{"compound": "trigonal Ca1 N3 Ti2", "space_group": "P-3m1, trigonal", "method": "DFT-r2SCAN", "modulus of elasticity in shear [GPa]": 165, "Young's modulus E [GPa]": 398}
{"compound": "tetragonal As1 Ga1 Ni6", "space_group": "P4/mmm, tetragonal", "system": "wavelength: 1240, thickness: 10", "method": "r2SCAN, for the best-conducting or the mean polarisation", "remark": "above a zero of ε1 at 0.25 eV that is too damped to count", "lowest plasmon energy ħω_p (highest-conductivity or averaged polarization) [eV]": 18.61}
{"compound": "Cs2AgScCl6", "space_group": "Fm-3m", "method": "DFT-r2SCAN", "volume per atom [Å³ per atom]": 29}
{"compound": "orthorhombic Ir1 Sc1 Si2", "space_group": "Pnma, orthorhombic", "method": "DFT-r2SCAN", "D_calc [g/cm^3]": 8.00, "cohesive energy [eV/atom]": 6.06, "N(EF) [per eV per atom]": 0.145}
{"compound": "monoclinic N3 P1 Si1", "space_group": "P2₁, monoclinic", "system": "temperature: 300", "method": "Boltzmann equation in PET-MAD, on a structure that the potential relaxed and DFT didn't", "mean lattice thermal conductivity κL at 300 K (BTE, machine learning potential) [W/mK]": 94.31, "κph at 300 K along the most thermally conductive direction, from the BTE using a machine learning potential (MLP) [W/mK]": 103.99, "phonon thermal conductivity κph in the direction where it is lowest, from the Boltzmann equation with an ML potential at 300 K [W/mK]": 83.66, "MLIP-based Boltzmann-transport lattice thermal conductivity anisotropy (highest/lowest direction) at 300 K": 1.24, "average isotopically pure lattice thermal conductivity at 300 K (BTE, machine-learning potential) [W/mK]": 95.01, "average phonon linewidth-to-frequency ratio at 300 K from the Boltzmann transport equation with a machine-learned interatomic potential [%]": 0.37}
{"compound": "NbV2B4", "space_group": "Immm", "method": "DFT-r2SCAN", "net magnetization [μ_B/atom]": 0.0}
{"compound": "BaCaZnP2", "space_group": "Cmc21", "method": "r2SCAN+rVV10", "computed Eg^dir [eV]": 0.97}
{"compound": "tetragonal Ag2 Hg1 Se4 Si1(101) surface", "space_group": "I-42m, tetragonal", "method": "DFT-r2SCAN", "γ_surf [J/m^2]": 0.2}
{"compound": "cubic Ba1 Pt2(311) surface", "space_group": "Fd-3m, cubic", "method": "DFT-r2SCAN", "electron work function [eV]": 2.8}
{"compound": "YCu2O4", "space_group": "C2/c", "method": "Meep, on r2SCAN+U with the gap of HSE06", "extinction ratio of the wire grid at 193 nm [dB]": 7.9, "pass-axis transmittance of the wire grid at 193 nm [%]": 42}
{"compound": "trigonal Cu1 S8 Zr4", "space_group": "P3m1, trigonal", "method": "DFT-r2SCAN", "modulus of elasticity in shear [GPa]": 29, "Young's modulus E [GPa]": 71}
{"compound": "tetragonal Cu1 Ga1 Mg2 Se4", "space_group": "I-42m, tetragonal", "method": "a photodiode's simulation (drift-diffusion, with HSE06's gap and AMSET on r2SCAN's bands)", "photodiode cut-off frequency [GHz]": 23.27, "bandwidth × quantum efficiency [GHz]": 23.27, "saturation current density J_sat [A/cm²]": 1590.4, "photodiode quantum efficiency (QE) at 213 nm [%]": 100}
{"compound": "tetragonal Bi3 La2 Sn1 Zn1", "space_group": "P-4m2, tetragonal", "method": "DFT-PBEsol", "bulk modulus B [GPa]": 56}
{"compound": "orthorhombic B2 Ir1 Mo2", "space_group": "Pnnm, orthorhombic", "method": "r2SCAN, from the Fermi surface", "average plasma frequency ωp [eV]": 3.41}
{"compound": "zinc-blende aluminum arsenide", "space_group": "F-43m, cubic", "method": "G0W0 with spin-orbit coupling", "computed band gap [eV]": 2.4, "experimental value": "band gap = 2.2 eV (0 K)"}
{"compound": "orthorhombic Al4 Si2 Th1(130) surface", "space_group": "Cmmm, orthorhombic", "method": "DFT-r2SCAN", "electron work function [eV]": 4.0}
{"compound": "orthorhombic Ge1 K2 P4 Zn3", "space_group": "C222, orthorhombic", "method": "r2SCAN+rVV10", "net magnetization [μ_B/atom]": 0.0}
{"compound": "tetragonal Ca3 Ga2 Ge2 O12 Si1", "space_group": "I4₁/acd, tetragonal", "method": "DFT-HSE06", "computed band gap [eV]": 5.3}
{"compound": "tetragonal Ga1 Sb2 Te1(110) surface", "space_group": "P4/mmm, tetragonal", "method": "r2SCAN+rVV10", "electron work function [eV]": 4.5}
{"compound": "orthorhombic ordered In₀.₅Ga₀.₅As₀.₅P₀.₅", "space_group": "I2₁2₁2₁, orthorhombic", "method": "r2SCAN+rVV10", "D_calc [g/cm^3]": 5.06, "signed distance to the hull of all other phases (positive above) [meV per atom]": 36, "cohesive energy [eV/atom]": 3.47}
{"compound": "hexagonal lithium chloride (LiCl)", "space_group": "P6₃mc, hexagonal", "method": "DFT-r2SCAN", "ε∞ (r2SCAN)": 2.39, "experimental value": "LiCl (Fm-3m): electronic permittivity = 2.79 (square of refractive index)"}
{"compound": "monoclinic ordered Mg₀.₆Hg₀.₄Se", "space_group": "C2, monoclinic", "method": "r2SCAN+rVV10", "volume per atom [Å³ per atom]": 27}
{"compound": "orthorhombic Ge2 Mn1 Se4", "space_group": "Pnma, orthorhombic", "method": "DFT-r2SCAN", "bulk modulus B [GPa]": 30}
{"compound": "Ta3W2", "space_group": "I4/mmm", "method": "r2SCAN+rVV10", "enthalpy of formation [eV/atom]": -0.1}